{"formula": "Sn3SiGe5C9", "sg": "P31m", "case": "under biaxial strain of +1% in the (0001) plane", "xc": "GLLB-SC", "CBM effective mass [mₑ]": 0.34}
{"formula": "Ti4Ta3VC8", "sg": "C2/m", "xc": "r2SCAN", "formation energy [eV atom⁻¹]": -0.91}
{"formula": "MnFeP", "sg": "P4/nmm", "xc": "PBEsol", "density [g/cm^3]": 6.982, "nearest-neighbor distance averaged over all atoms [Å]": 2.218, "lattice constant a [Å]": 3.488, "c-axis length [Å]": 5.541, "avg. NN distance at the P site (9 neighbors) [Å]": 2.358}
{"formula": "Al4Se3S", "case": "2D sheet", "xc": "r2SCAN", "formation energy [eV atom⁻¹]": -0.87}
{"formula": "Cd5S4Te", "sg": "I4/m", "xc": "SevenNet-l3i5 (machine-learned potential)", "bulk modulus B0 [GPa]": 62}
{"formula": "wurtzite CdO", "sg": "P63mc", "case": "+2% biaxial strain in the (11-20) plane", "expt.": "unstrained CdO (Fm-3m): smallest direct gap 2.3 eV (approximate)", "xc": "r2SCAN", "remark": "doubtful: the gap is so narrow that the bands may be crossed or inverted", "calculated minimum direct band gap [eV]": 0.100}
{"formula": "BiRuO3", "sg": "R3c", "xc": "PBE", "formation energy [eV atom⁻¹]": -0.93}
{"formula": "HfSi3C2Ge2", "sg": "P3m1", "case": "at p = 6 GPa", "xc": "PBEsol", "density of states N(E) averaged over approximately EF ± 0.2 eV [states/eV per atom]": 0.362}
{"formula": "NiPS3 (nickel thiophosphate)", "case": "2D sheet", "xc": "PBEsol", "remark": "not the ground state", "net spin moment [μB/atom]": 0.35}
{"formula": "AlBNP", "sg": "P-6m2", "xc": "PBE+D3(BJ)", "average volume per atom [A^3/atom]": 14.0}
{"formula": "MoRu11", "sg": "R32", "case": "uniaxial [1-100] strain of +1%", "xc": "rVV10", "density of states N(E) averaged over approximately EF ± 0.4 eV [states/eV per atom]": 0.913}
{"formula": "AlN (aluminium nitride)", "xc": "PBE+D3(BJ)", "CBM effective mass [mₑ]": 0.35}
{"formula": "Li2VSe2", "sg": "P-4m2", "xc": "PBE", "net spin moment [μB/atom]": 0.60}
{"formula": "H2CdSiO4", "sg": "Pm", "xc": "r2SCAN", "calculated band gap Eg [eV]": 2.90}
{"formula": "LuGaAl2S6", "sg": "R3", "xc": "HSE06@PBE", "calculated band gap Eg [eV]": 2.63}
{"formula": "Zn3P2", "sg": "Pn-3m", "expt.": "Zn3P2 (tetragonal, P42/nmc): density 4.55 g/cm³ (286 K)", "xc": "r2SCAN", "lattice constant a [Å]": 5.646, "density [g/cm^3]": 4.761, "nearest-neighbor distance averaged over all atoms [Å]": 2.445}
{"formula": "SbGa2PAs2", "sg": "Cm", "xc": "PBEsol", "lowest q = 0 optical phonon frequency ν_opt (minus sign if imaginary) [cm^-1]": 55.42}
{"formula": "Cs2AgYF6", "sg": "Fm-3m", "xc": "revTPSS", "calculated band gap Eg [eV]": 3.37}
{"formula": "Ti2SiGe", "sg": "C2/m", "case": "-1% biaxial strain in the (001) plane", "xc": "revPBE", "density of states N(E) averaged over approximately EF ± 0.2 eV [states/eV per atom]": 0.582}
{"formula": "Ga2NAs", "sg": "P3m1", "case": "+0.5% biaxial strain in the (10-10) plane", "xc": "PBE+D3", "density of states N(E) averaged over approximately EF ± 0.2 eV [states/eV per atom]": 0.148, "energy relative to the unstrained structure [meV atom⁻¹]": 0.493, "average in-plane normal stress (+ tensile, − compressive) [GPa]": 0.833}
{"formula": "BaCd2CTe", "sg": "P3m1", "xc": "PBE", "Voigt–Reuss–Hill shear modulus [GPa]": 21.80, "Young's modulus E in the Hill approximation [GPa]": 56.28, "elastic modulus C11 [GPa]": 66.85, "elastic modulus C12 [GPa]": 33.20, "elastic modulus C13 [GPa]": 30.17, "elastic modulus C33 [GPa]": 84.50}
{"formula": "NbSnS4", "sg": "P-3m1", "xc": "r2SCAN+rVV10", "density of states N(E) averaged over approximately EF ± 0.2 eV [states/eV per atom]": 0.374, "Voigt–Reuss–Hill shear modulus [GPa]": 27.02, "Young's modulus E in the Hill approximation [GPa]": 66.50, "elastic modulus C11 [GPa]": 151.0, "elastic modulus C12 [GPa]": 39.00, "elastic modulus C13 [GPa]": 11.83}
{"formula": "BiCl3 (bismuth trichloride)", "case": "2D sheet", "xc": "PBE", "remark": "without LO-TO splitting", "highest Γ-point phonon frequency [cm^-1]": 241}
{"formula": "CaPbTe2", "sg": "P4/mmm", "xc": "LDA", "average volume per atom [A^3/atom]": 31.3}